According to r2SCAN+SOC, InGa3AsBi3 in R3m (on the lattice of InGa3AsSb3) has a calculated band gap of 0.0 eV.
At the HSEsol+SOC level, Pt3CuAl2 in P4/mmm (on the lattice of Rh3CuAl2) shows a calculated band gap of 0.0 eV.